Calculated properties

Within DFT-LDA, a freestanding sheet of Cd<sub>2</sub>SSe is found to have a mean distance to the nearest neighbour of 2.642 Å, a height between the outermost atoms of 3.281 Å, a lattice constant a of 3.747 Å, a lattice constant b of 7.487 Å and a mean distance from the Cd site to its 3 nearest neighbours of 2.643 Å.
Within DFT (PBEsol), manganese diselenide (Pa-3) (+3% equibiaxial strain in (001)) (remark: not the ground state) is found to have a volume of 17.0 Å³/atom.
C<sub>5</sub>Ta<sub>3</sub>W<sub>2</sub> (C2/m) (-3% equibiaxial strain in (001)) was studied in PET-OMat-S (machine-learned potential), where its energy relative to the unstrained cell equals 35.57 meV/atom and its mean in-plane stress, positive in tension equals -19.36 GPa.
Ge<sub>7</sub>Si (P3m1) was studied in PET-OMat-S (machine-learned potential), where its volume equals 23.4 Å³/atom.
Within DFT (PBE), MoN<sub>3</sub>W<sub>2</sub> (R3) (-1.6% equibiaxial strain in (0001)) is found to have a density of states within about 0.4 eV of the Fermi level of 0.639 states/eV per atom.
Within DFT (PBE), HfSi<sub>2</sub>Zr (Pmmm) (remark: doubtful: it includes the strain energy of another functional's geometry) is found to have an energy of formation of -0.50 eV/atom.
Hg4ZnSe5 (R3m) (+1% biaxial strain in the (0001) plane) was studied in Stillinger-Weber (force field), where its energy relative to the unstrained cell equals 1.575 meV/atom and its mean in-plane stress, positive in tension equals 0.934 GPa.
Within DFT (PBE), Fe<sub>4</sub>Ge<sub>2</sub>Lu (Pnnm) is found to have a volume of 14.5 Å³/atom.